Task: estimate the RPBE-D3//r2SCAN+rVV10 result for MoCl5 on bare low-quartz SiO2(0001) with siloxane bridges (molecular adsorption, coverage 0.70 nm⁻²) (remark: not checked against measurements).
Answer: adsorption energy (negative if bound) -0.46 eV